## ScAlN2 (P3m1)
PET-OMAD-S (machine-learned potential) results
cell volume per atom: 12.3 Å³/atom

## Al3As2Sb (#156)
RPBE results
remark: without LO-TO splitting
highest optical phonon frequency at Γ: 354 cm-1

## HfTi3O8 (C222), +3% biaxial strain in the (010) plane
GFN1-xTB (tight binding) results
cell volume per atom: 10.9 Å³/atom

## GaInAsSb (R3m)
PET-OMat-S (machine-learned potential) results
cell volume per atom: 30.2 Å³/atom

## PdNiGeSi (#6), +3% biaxial strain parallel to (001)
DFT-PBE results
cell volume per atom: 15.0 Å³/atom

## Nb2ZrRe (P2/m)
BLYP results
remark: doubtful: it includes the strain energy of another functional's geometry
heat of formation: -0.04 eV atom⁻¹

## BaAlGe (#187)
vdW-DF2 results
minimum optical phonon frequency ω_min at the Γ point (imaginary modes negative): -74.13 cm-1

## SnScSbS4 (#119)
PET-MAD-S 1.6 (machine-learned potential) results
cell volume per atom: 23.4 Å³/atom

## YGa4AlN6 (Cm)
DFT-PBEsol results
hole eff. mass (directional harmonic avg.): 1.487 m0

## NiCu3 (#166), +1% biaxial strain parallel to (0001)
DFT-PBEsol results
out-of-plane strain normal to (0001): -0.719 %

## coloradoite (HgTe), -1.6% axial strain in the [110] direction
DFT-PBE results
minimum optical phonon frequency ω_min at the Γ point (imaginary modes negative): 97.05 cm-1

## CsKSnCl6 (F-43m), -0.8% uniaxial strain along [001]
rev-vdW-DF2 results
conduction-band effective mass: 0.46 m0